First-principles data

1. Ba₃Ti₄Nb₄O₂₁ (#15): r²SCAN formation energy -3.23 eV per atom
2. ScPoI (#59): r2SCAN+rVV10 formation energy -1.25 eV per atom